With r2SCAN+rVV10, we obtain for the band of the bend of OH bonded to two Hf (the 3rd highest in wavenumber of 3 such; 2 modes per cell) at the reacting site after the step N-H* + HfCl4 → N-HfCl3* + HCl on monoclinic HfO2(001) surface after amination, with 3.8 bridging NH2 per nm² and 3.8 bridging OH per nm² (supercell cross-section 1.1 nm²) (remark: such values missed their lab check in r2SCAN+rVV10; the product may have lower forms) a position of the band's lowest-lying mode in the harmonic approximation of 869 cm^-1 and a highest harmonic frequency in the band of 879 cm^-1.
With r2SCAN+rVV10, we obtain for the band of the symmetric C-H stretch of CH3 bonded to C (2 modes per cell) at the reacting site before the step ZnEt* → Zn* + Et* (earlier: ZnEt2 dissociates at its bond to Et) on clean Ru(0001) surface (supercell cross-section 1.0 nm²) (remark: such values missed their lab check in r2SCAN+rVV10) a position of the band's lowest-lying mode in the harmonic approximation of 2981 cm^-1 and a highest harmonic frequency in the band of 2992 cm^-1.
Calculations on the band of the symmetric C-H stretch of CH3 bonded to Si (3 modes per cell) at the reacting site after the step O-H* + SiMe3(NMe2) → O-SiMe3* + HNMe2 on alpha-cristobalite SiO2 (101) surface carrying 4.9 × 10¹⁴ single silanols/cm² (supercell cross-section 1.6 nm²) with r2SCAN+rVV10 (remark: such values missed their lab check in r2SCAN+rVV10; the product may have lower forms) yield a position of the band's lowest-lying mode in the harmonic approximation of 2999 cm^-1 and a highest harmonic frequency in the band of 3013 cm^-1.
With r2SCAN+rVV10, we obtain for the band of the umbrella of CH3 bonded to N (3 modes per cell) at the reacting site after the step N-H* + Hf(NEtMe)4 → N-Hf(NEtMe)3* + HNEtMe on Si(100)-(2×1) surface made up of H–Si–Si–NH2 dimers with all NH2 groups on one side of the row (supercell cross-section 1.2 nm²) (remark: the product may have lower forms) a position of the band's lowest-lying mode in the harmonic approximation of 1428 cm^-1 and a highest harmonic frequency in the band of 1436 cm^-1.